Within r2SCAN+rVV10 on rescaled PBEsol geometries, the Mn solute atom at the (0001) surface of Ru [#194] (unreconstructed, with the B step (close-packed, with a triangular microfacet), on the vicinal (01-19) surface with terraces 10.5 Å wide on average, between A and B steps in turn, one Mn per 8.1 Å of step, with Mn in place of a step-edge Ru atom) (remark: relaxed with another moment than this method's; this functional magnetizes the slab) is found to have a Mn site moment, m(Mn) of 3.9 μ_B.
The Mn solute atom at the (111) surface of Rh [#225] (unreconstructed, with the B step (close-packed, with a triangular microfacet), on the vicinal (332) surface with terraces 12.3 Å wide, one Mn per 8.0 Å of step, with Mn as an adatom on the terrace, in an fcc hollow) was studied in PBEsol, where its Mn site moment, m(Mn) equals 4.0 μ_B.
The Mn-Mn pair (Mn on Ir's site) in Ir [Fm-3m] (108-site supercell, 3.82 Å apart, on lattice sites 3.85 Å apart, sharing 4 host neighbours, parallel moments) was studied in r2SCAN, where its Mn site moment, m(Mn) equals 3.53 μ_B.
Within optB86b-vdW on r2SCAN geometries, Mn migration by the vacancy mechanism in ScAl [Pm-3m] (on Al's site, paired with a vacancy of Al) is found to have a Mn magnetic moment in the lowest-energy configuration of 0 μ_B.
Within r2SCAN, the Mn_Co + C_i defect complex in Co [#225] (108-site supercell, 3.06 Å apart, sharing 3 host neighbours, C beside 6 Co) is found to have a Mn site moment, m(Mn) of 3.49 μ_B and a C site moment, m(C) of 0.14 μ_B.